formula; space group; case; method; remark; result
reaction 2 MoOF4(g) + B2H6(g) → Mo(s) + MoO2F2(g) + 2 BF3(g) + 3 H2(g); -; -; ωB97M(2) with measured sublimation enthalpies; the same calculation in ωB97M-V missed its lab check; reaction enthalpy at 298 K -6.01 eV
[Hf(C3H4O3)(OH)2(H2O)3](aq); -; "pentagonal bipyramidal, singlet, ligand bound by 1 alcohol O and 1 carboxyl O; ligand, in any protonation state: L-lactate"; B3LYP-D4/C-PCM with 12 explicit outer waters; -; "mean bond length from Hf to the ligand's alcohol O 2.102 Å; mean bond length from Hf to the ligand's carboxyl O 2.205 Å; mean bond length from Hf to hydroxide 2.109 Å; mean bond length from Hf to water 2.241 Å; number of hydrogen bonds donated to the outer waters 8; number of hydrogen bonds accepted from the outer waters 8"
bare Ru(0001); -; "reaction [C2H5O]* + Hf(OtBu)4 → OtBu* + [C2H5O]Hf(OtBu)3 (Hf(OtBu)4 = tetrakis(tert-butoxo)hafnium) at a full inhibitor layer of ethanol (bound by EtOH → C2H5O* + ½ H2; 5.7 per nm²), less one molecule per cell,, 1.57 nm² cell, gas at 10 Pa"; transition-state theory on rev-vdW-DF2//r²SCAN+rVV10; "not checked against measurements; an unconfirmed saddle; with estimated vibrations"; log10 of the rate constant of the reaction from the adsorbed state in s⁻¹ (250 °C) -8.5
amorphous In-Ga oxide (In:Ga = 3:1); -; "In atom (bonded to 5 O; to 7 O without the defect; 3.68 Å from the defect) at interstitial H (charge -1; as H on metal; nearest metals Ga at 1.5 Å, In at 2.3 Å, In at 2.5 Å, In at 3.3 Å and Ga at 3.4 Å)"; r2SCAN meta-GGA; "such values missed their lab check, which had only other elements; a learned potential made the glass; usually not the lowest form at this charge; includes a lasting rearrangement of the glass"; "quadrupole coupling C_Q of ¹¹⁵In -264 MHz; field-gradient asymmetry η 0.20"
polar orthorhombic (Pca21) Hf0.5Zr0.5O2 with C on 3.12% of the cation sites; -; stress-free, one quasi-random Zr16Hf15CO64 cell; HSE06 hybrid DFT; not checked against measurements; calculated band gap (counting any defect levels) 5.39 eV
pair of neutral Li and Al atoms in vacuum; -; lowest electronic state found, relative to the separate atoms; scalar-relativistic MP2; not checked against measurements; "interaction energy (0.25 Å apart) 641.8 eV; interaction energy (0.3 Å apart) 458.0 eV; interaction energy (0.35 Å apart) 343.7 eV; interaction energy (0.4 Å apart) 261.2 eV; interaction energy (0.45 Å apart) 198.3 eV; interaction energy (0.5 Å apart) 150.9 eV"
SiHCl3 on the Si-terminated C49-TiSi2(021) surface (a < c < b); -; -; r²SCAN+rVV10//rev-vdW-DF2; the same calculation in rev-vdW-DF2 missed its lab check on binding energies; "harmonic free energy of adsorption at 10 Pa (200 °C) 0.85 eV; harmonic free energy of adsorption at 10 Pa (300 °C) 1.08 eV; harmonic free energy of adsorption at 10 Pa (400 °C) 1.31 eV"
amorphous InGaZnO4 (cooled at 270 K/ps); -; O atom (bonded to 1 In, 1 Ga and 1 Zn at 1.82 to 2.10 Å), defect-free, quenched sample 2; LAK on r²SCAN geometries; "such values missed their lab check; a learned potential made the glass"; quadrupole coupling C_Q of ¹⁷O 5.24 MHz
amorphous Al2O3 film surface with an areal OH density of 7.2/nm²; -; "reaction O-H* + Mo(MeCp)(CO)2(NO) → O-Mo(CO)2(NO)* + MeCpH (Mo(MeCp)(CO)2(NO) = dicarbonyl(methylcyclopentadienyl)(nitrosyl)molybdenum) at a full inhibitor layer of bis(dimethylamino)dimethylsilane (bound by SiMe2(NMe2)2 + H* → SiC4H12N* + C2H7N; 1.8 per nm²), less one molecule per cell,, 1.11 nm² cell, gas at 10 Pa"; transition-state theory on rev-vdW-DF2//r²SCAN+rVV10; "not checked against measurements; one patch of a glass that a learned potential made; the slab has a lower form; with estimated vibrations"; "log10 of the net rate per site in s⁻¹, ignoring competing reactions (150 °C) -9.4; log10 of the net rate per site in s⁻¹, ignoring competing reactions (250 °C) -8.1; log10 of the net rate per site in s⁻¹, ignoring competing reactions (350 °C) -7.2"
Cl-terminated Si(100)-(2×1) (one Cl per dimer atom); -; one impact of a neutral 5 eV Cl atom, incident along the normal, aimed at a point 0.1 Å from the highest Si atom, on a line that passes 0.75 Å from Cl 1.9 Å above the top and 0.10 Å from Si at the top, slab at 0 K; r²SCAN molecular dynamics; one trajectory, not a mean; "kinetic energy of the atoms that stay (at the run's end, after 345 fs) 2.78 eV; gain in potential energy (at the run's end, after 345 fs) 1.75 eV; energy carried off by the damping that stands for the surrounding solid (at the run's end, after 345 fs) 0.37 eV"
carbon (C); Fd-3m; coherent (111) twin boundary; LDA on r²SCAN geometries; not checked against measurements; fault energy 108 mJ/m²
bare monoclinic ZrO2(-111); -; "C atom (in C3H9Si; bonded to 3 H and Si; one of 3 alike) of reacted SiMe3(NHSiMe3) (split into C3H9Si (on O) and C3H10NSi (on Zr)), coverage 0.75 per nm²"; r²SCAN ΔSCF on r²SCAN+rVV10 geometries; "its lab check passed, but had no case like this; other products may be lower"; core-level C 1s binding energy (from the vacuum level of the adsorbate-free surface, calibrated to one measured line) 289.34 eV